## bare (10-10) surface of GaN, ordered monolayer of C6H6O (R-OH → RO* + H*, R = phenyl, H* on a surface anion), grafting density 2.43 molecules/nm², 2 per simulation cell
rev-vdW-DF2 results
avg. no. of bonds to substrate: 1.5 per molecule
avg. bond length, adsorbate O to substrate Ga: 1.93 Å
adsorbate–surface C–Ga bond length: 2.28 Å